First-principles data

We ran rev-vdW-DF2//r2SCAN+rVV10 on a neutral Bi atom on Si's site in Cl-terminated Si(110) (cell cross-section 1.25 nm² parallel to the surface) (remark: r2SCAN+rVV10 missed its lab check; includes the strain of a crowded layer) and found that its total-energy difference E_surface layer − E_6th layer is -0.32 eV, its E_seg(6→2), negative = favourable is -0.12 eV, its subsurface segregation energy from layer 6 to layer 3, negative if favored is -0.03 eV, its layer-6-to-layer-4 segregation energy, negative values favour segregation is -0.06 eV and its surface segregation energy from the sixth layer, with the Cl at the top-layer site going to ½ Cl₂ gas (negative if favored) is -0.26 eV.
When Y incorporated on the Al sublattice (YAl) in wurtzite aluminum nitride (charge +1, spin 1/2, about Cs symmetry, nucleus: Al with 4 N at 1.86 to 1.90 Å, 5.27 Å from the atom with the most spin, mean of 2 alike) is calculated with PBEsol on HSE06 geometries, the ²⁷Al quadrupolar coupling constant is 2.35 MHz and the spin-up minus spin-down electron count in the atom's Voronoi cell is 0.000 electrons.
We ran PBEsol on HSE06 geometries on a H–Si defect pair (Hᵢ–Si_Al) in θ-aluminium oxide (space group C2/m) (charge +1, spin 1/2, on the Al site with 4 O at a mean 1.77 Å, about C1 symmetry, nucleus: O with 3 Al at 1.76 to 1.86 Å, 2.27 Å from the atom with the most spin) (remark: this charge is never the stable one) and found that its isotropic part of the ¹⁷O hyperfine tensor is -27.4 MHz, its uniaxial hyperfine constant b of the oxygen-17 nucleus (A∥ = a + 2b) is -5.57 MHz, its CQ(¹⁷O) is 2.78 MHz and its spin-up minus spin-down electron count in the atom's Voronoi cell is 0.034 electrons.
We ran optB88-vdW//rev-vdW-DF2 on the reaction Al(Me-amd)Cl* → AlCl* + Me-amd* on Al/Cu-terminated θ-CuAl2(101) (Me-amd: N,N'-dimethylacetamidinate) (remark: this method puts whole depositions too far uphill) and found that its ΔE_rxn (species adsorbed separately) is 0.36 eV.
We ran HSE06 on a Mo–Al defect pair (MoIn–AlIn) in bixbyite indium sesquioxide (space group Ia-3) (charge +2, spin 1/2, on the In site with 6 O at a mean 2.18 Å and the In site with 6 O at a mean 2.19 Å, about C1 symmetry, nucleus: Mo with 6 O at 1.81 to 2.24 Å, part of the defect and with the most spin) and found that its spin-up minus spin-down electron count in the atom's Voronoi cell is 0.823 electrons, its PAW-sphere s spin population of the atom is 0.003 electrons, its atomic d spin population ρd (PAW sphere) is 0.761 electrons and its atomic f spin population ρf (PAW sphere) is 0.001 electrons.
When P on Si's site near Si on Nb's site in NbSi2 (space group P6222) is calculated with RPBE + defect scattering theory (remark: not checked against measurements; less reliable, as a host atom has left its site; another form has nearly the same energy), the Δρ0,avg/c in the dilute limit is 65.3 μΩ cm per at.%.
We ran optB88-vdW//rev-vdW-DF2 on Hacac adsorbed on Co/Si-terminated CoSi2(110) (Hacac: acetylacetone (enol)) (remark: the same calculation in rev-vdW-DF2 missed its lab check) and found that its Ead (negative = bound) is -1.63 eV and its formation energy E_f with respect to gaseous CH₄, H₂O and H₂ is 3.60 eV.
We ran r2SCAN+rVV10 with HSE06 band edges on Ge incorporated on the Zn sublattice (GeZn) in ordered Mg₀.₅Zn₀.₅Se (space group P-4m2) (chemically ordered alloy) (remark: such peaks were too low in GaN) and found that its luminescence band maximum for radiative capture of an electron by the defect with charge +1 is 1.05 eV.
When a 6-atom Mg cluster on bare MgO(100) (unreacted with the surface) is calculated with r2SCAN+rVV10 (remark: this method missed its lab check; a larger cell may hold a lower, longer shape), the ΔE(upright or heaped − flat-lying) is 0.23 eV.
When the reactant complex of the gas-phase abstraction Rh(EtCp)(chd) + CH3 → Rh(cyclo[C(CH2CH2)CHCHCHCH])(chd) + CH4 (doublet; chd: 1,3-cyclohexadiene) is calculated with PW6B95-D3(BJ)//ωB97X-D3(BJ) (remark: not checked against measurements), the ΔH_298 with respect to the isolated reactants is -6.8 kJ/mol.
When Ta on In's site in ZnInGaO4 (space group R3m) (ordered model, charge +2, no free-carrier scattering, 1e20 defects/cm³) is calculated with PBEsol (partly with r2SCAN force constants) + T-matrix and Boltzmann transport (remark: the same calculation in r2SCAN missed its lab check on dopants that give free carriers; the defect's scattering is probably a little low; the real, disordered material conducts heat much less well), the average inverse relaxation time for phonon-defect scattering at 1.5 THz is 6.1 ns⁻¹.
We ran rev-vdW-DF2 on subsurface F interstitial at the Si-terminated TaSi₂(10-12) surface (least strongly bound atom of the F adlayer (4.9 nm⁻², 5 per cell), lowest-energy site at a depth of 2.15 to 4.3 Å, other adatoms remaining on the surface) (remark: a host atom moved far off its site) and found that its perpendicular height of fluorine measured from the outermost atoms of the clean surface is -3.56 angstrom, its F–Si nearest-neighbour distance is 1.78 angstrom, its d(F–F) to the nearest other atom of the adlayer is 5.31 angstrom and its net Bader charge of F is -0.94 e.